Calculated properties

Calculations on a cerium substitutional on tantalum in Aurivillius-phase strontium bismuth tantalate [Cmc2₁] with DFT-HSE06 yield a nearest-neighbour distance dNN of Ce (neighbour: O), charge +1 of 2.11 angstrom, a magnitude of the Ce displacement from its lattice site for defect charge +1 of 0.24 angstrom, a nearest-neighbour distance dNN of Ce (neighbour: O), charge -1 of 2.09 angstrom and a magnitude of the Ce displacement from its lattice site for defect charge -1 of 0.13 angstrom.